Crystal  Symmetry  Functional  Remark  ΔE for O₂ release [eV per molecule]
tetragonal BaLaCuTiO₆  P4/mmm  r²SCAN  the crystal is unstable  0.60